Computed values

## BSG (Si30B8O72, B:Si = 4:15), reaction B-O + HCl → B-Cl + H-O of one molecule with one B-O bond, at one 1.37 Å bond picked as typical, with the attacked B bonded to 3 O, and the leaving O to 1 B and 1 Si at an angle of 131° to the bond, in the product
r2SCAN+rVV10 results
remark: the glass is a bond-switching model
distance from the attacked B to the leaving O: 2.84 Å
distance from the attacked B to the molecule's Cl: 1.81 Å
distance from the molecule's Cl to the transferred H: 2.38 Å
distance from the leaving O to the transferred H: 0.97 Å

## monoclinic HfO2 (P21/c), Nb on Hf's site next to interstitial H, net spin 0 μB at charge 0 and 1 μB at charge -1
HISS results
remark: such barriers missed their lab check, and real ones can be far lower
classical capture barrier from the configuration-coordinate curves (electron capture at charge 0): 0.20 eV
Marcus capture barrier (electron capture at charge 0): 0.19 eV

## α-alumina, O-site F neighboring Al-site Ge, charge +1, spin 1/2, about C1 symmetry, nucleus: O with 3 Al at 1.85 to 1.99 Å and 1 Ge at 1.89 Å, 1.89 Å from the atom with the most spin
HSE06 results
remark: this charge is never the stable one
net p spin on the atom (in its PAW sphere): 0.088 electrons

## a-InZnO (In:Zn = 1:3), O atom (bonded to 2 In and 1 Zn; 3.26 Å from the defect) at an O vacancy holding one H (charge -1; as H on metal; the missing O was bonded to 3 In and 1 Zn; nearest metals Zn at 1.8 Å, In at 1.9 Å, Zn at 2.0 Å, In at 2.8 Å and In at 3.7 Å)
r²SCAN results
remark: not checked against measurements; a learned potential made the glass; it may ionize in a larger cell; metals trap two of the electrons, and in HSE06 such forms are almost never as stable as charge +1; includes a lasting rearrangement of the glass; without the cell's charged background, about 0.2 eV higher per unit of positive charge; with the core hole its sign may differ
initial-state O 1s binding-energy shift (relative to its element's mean in the defect-free film): -0.24 eV
initial-state O 1s binding-energy shift (relative to the same atom without the defect): 0.22 eV